{"compound": "SnCdNaRbCl6", "space_group": "R3, No. 146", "method": "PBEsol", "electron effective mass [m_0]": 0.51}
{"compound": "ordered Cd0.8Zn0.2Se0.2Te0.8", "space_group": "I-4m2, No. 119", "method": "LDA", "electron effective mass [m_0]": 0.06}
{"compound": "ordered CsLiSe0.5Te0.5", "space_group": "P4mm, No. 99", "method": "HSE06", "electron effective mass [m_0]": 0.39}
{"compound": "ordered In0.5Ga0.5S0.5Se0.5", "space_group": "R3m, No. 160", "method": "r2SCAN+D4", "electron effective mass [m_0]": 0.18}
{"compound": "AgHg2LuSe2S2", "space_group": "Cm", "method": "MS0", "remark": "doubtful: the gap is so narrow that the bands may be inverted", "electron effective mass [m_0]": 0.09}
{"compound": "Zn2CdBe2S5", "space_group": "R3m, No. 160", "method": "PBEsol", "electron effective mass [m_0]": 0.23}
{"compound": "ordered In0.5Al0.25Ga0.25S", "space_group": "I-42m, No. 121", "method": "BEEF-vdW", "electron effective mass [m_0]": 0.25}
{"compound": "ZnNaKS2", "space_group": "C2/c, No. 15", "method": "PBEsol", "electron effective mass [m_0]": 0.27}
{"compound": "Au3TaSe4", "space_group": "P-43m", "method": "r2SCAN", "electron effective mass [m_0]": 0.19}
{"compound": "BaPbBiTaO6", "space_group": "Cm", "method": "r2SCAN", "electron effective mass [m_0]": 0.74}
{"compound": "GaBAsSb", "space_group": "Cc", "method": "LAK", "electron effective mass [m_0]": 0.28}
{"compound": "AuLiO2", "space_group": "C2/m, No. 12", "method": "TASK", "remark": "doubtful", "electron effective mass [m_0]": 0.75}